Calculated properties

Task: estimate the DFT (PBEsol) result for SrAu2Si2 [I4/mmm].
Answer: formation energy -0.56 eV per atom

Task: estimate the PET-OMAD-S+D3(BJ) (machine-learned potential) result for orthorhombic SeO3 (selenium(VI) oxide) [Pnna, #52].
Answer: mean lattice thermal conductivity at 300 K 20.37 W/(m K) and mean lattice thermal conductivity at 300 K with a single isotope of each element 20.90 W/(m K)

Task: estimate the HSE12 result for trigonal Al3AsIn3P5 [P3m1, #156].
Answer: calculated band gap 1.86 eV

Q: What does MS-B86bl give for monoclinic AlCdN3Si [P21, #4]?
A: The formation energy is -0.75 eV per atom.

Task: estimate the DFT (PBEsol) result for tetragonal AgAl2NiRu [I4mm, #107] (+1.5% (001) biaxial strain).
Answer: resistivity from phonons at 300 K (in the basal plane) 10.66 μΩ cm, resistivity from phonons at 300 K (along c) 14.05 μΩ cm, electron-phonon coupling constant λ 0.224 and electrons' mean free path at 300 K 10.97 nm

Q: What does OFR2 give for tetragonal AuCuPt2 [I4/mmm, #139] (with the lattice vectors of Pt2CuZn)?
A: The density of states within about 0.2 eV of the Fermi level is 1.015 states/eV per atom and the mean Fermi velocity is 3.445 10⁵ m/s.

Q: What does DFT (r2SCAN) give for tetragonal ordered Mg0.5Cd0.5O [I-42d, #122]?
A: The bulk modulus is 118 GPa.

Task: estimate the PET-OMat-S (machine-learned potential) result for cubic KNaSnSr [F-43m, #216].
Answer: formation energy -0.27 eV per atom